Calculated properties

r2SCAN on r2SCAN+rVV10 geometries gives a Si atom (bonded to 2 H and 2 I, and to O of the surface) of intact adsorbed SiH2I2 on amorphous InGaZnO4 surface with OH at an areal density of 6.9 nm⁻² (coverage 0.86 per nm²) (remark: one small patch, and a learned potential made the glass; the surface is metastable, as it has a lower form; at best metastable, as a reacted form is lower) a Si Bader charge (ground state) of 2.46 e, a Si Bader charge (core-hole state, incl. hole charge) of 1.40 e and a number of electrons gained by the adsorbate on core-hole formation from Bader analysis, which overestimates the charge transfer of 0.26.